DFT results

We ran PBE+U on monoclinic LuV4Co3O12 (C2/m) and found that its E_f is -2.28 eV atom⁻¹.
When cubic manganese sulfide (Fm-3m) is calculated with BLYP (remark: not the ground state), the E_f is -0.65 eV atom⁻¹. As measured, MnS (α, Fm-3m) has a formation enthalpy of -51.2 kcal/mol (298 K).
When rhombohedral bismuth scandate (R-3c) is calculated with WC, the E_f is -2.45 eV atom⁻¹.
When rhombohedral ScB5N6 (R32) is calculated with PET-MAD-S 1.6 (machine-learned potential) (remark: doubtful: it includes the strain energy of another functional's geometry), the E_f is -1.11 eV atom⁻¹.
We ran vdW-DF-cx on rhombohedral ordered IrGe0.25Si0.75 (R3) (remark: doubtful: it includes the strain energy of another functional's geometry) and found that its E_f is -0.49 eV atom⁻¹.
We ran GGA-PBE on tetragonal ordered Ge0.5Sn0.25Si0.25N (I-4) (remark: doubtful: it includes the strain energy of another functional's geometry) and found that its E_f is 0.23 eV atom⁻¹.
When trigonal In3GaN3As (P3m1) is calculated with r²SCAN, the E_f is 0.01 eV atom⁻¹.
We ran GGA-PBEsol on RuAl2B6 (R-3m) (R-3m order with 42% unlike pairs) (remark: doubtful: it includes the strain energy of another functional's geometry) and found that its E_f is -0.04 eV atom⁻¹.
We ran GGA-PBE on hexagonal Ta2Tc3Fe (P6_3/mmc) and found that its E_f is -0.16 eV atom⁻¹.
We ran GGA-PBEsol on orthorhombic ordered Cd0.75Zn0.25S (Cmmm) and found that its E_f is -0.54 eV atom⁻¹.
When hexagonal OsBC (P-6m2) is calculated with GGA-PBE, the E_f is 0.82 eV atom⁻¹.
We ran LDA on orthorhombic NaIO2Br2 (Cmcm) (remark: doubtful: it includes the strain energy of another functional's geometry) and found that its E_f is -0.94 eV atom⁻¹.
We ran rev-vdW-DF2 on trigonal TiSn2SSe5 (P3m1) and found that its E_f is -0.62 eV atom⁻¹.
When trigonal MgZn2O3 (P3m1) (P3m1 configuration, 17% heteroatomic pairs) is calculated with SevenNet-l3i5 (machine-learned potential), the E_f is -1.84 eV atom⁻¹.
We ran r²SCAN+rVV10 on W4Pt3 (I4mm) (remark: doubtful: it includes the strain energy of another functional's geometry) and found that its E_f is -0.07 eV atom⁻¹.
We ran PBE+D3(BJ) on AuInF4 (Cmmm) and found that its E_f is -1.62 eV atom⁻¹.
When tetragonal In2Al5As7 (I-4m2) is calculated with PET-MAD-S 1.6 (machine-learned potential), the E_f is -0.54 eV atom⁻¹.
When AgAuSn8 (C222) is calculated with r²SCAN (remark: doubtful: it includes the strain energy of another functional's geometry), the E_f is 0.08 eV atom⁻¹.
When 2H-Si0.5Ge0.5 is calculated with PW91 (remark: doubtful: it includes the strain energy of another functional's geometry), the E_f is 0.04 eV atom⁻¹.
We ran LAK on WTcO6 (P4/mmm) (remark: doubtful: it includes the strain energy of another functional's geometry) and found that its E_f is -1.94 eV atom⁻¹.
We ran LDA on rhombohedral sodium bismuthate (R-3c) and found that its E_f is -1.17 eV atom⁻¹.
We ran revPBE on In2GeSiO7 (Cm) (remark: doubtful: it includes the strain energy of another functional's geometry) and found that its E_f is -1.67 eV atom⁻¹.
When orthorhombic lithium manganese phosphate (Pnma) is calculated with GGA-PBEsol (remark: not the ground state), the E_f is -2.17 eV atom⁻¹.
When tetragonal ordered Zr0.75Hf0.25O2 (P-4m2) is calculated with SevenNet-0+D3(BJ) (machine-learned potential), the E_f is -3.46 eV atom⁻¹.
When monoclinic ordered Ga0.8Al0.2P0.6As0.4 (Cm) is calculated with GGA-PBE (remark: doubtful: it includes the strain energy of another functional's geometry), the E_f is -0.41 eV atom⁻¹.
When monoclinic ordered Cd0.25Hg0.75Te (Cm) is calculated with r²SCAN (remark: doubtful: it includes the strain energy of another functional's geometry), the E_f is -0.28 eV atom⁻¹.
When tetragonal ordered GaP0.25As0.5Sb0.25 (I-42m) is calculated with PBE+D3(BJ), the E_f is -0.28 eV atom⁻¹.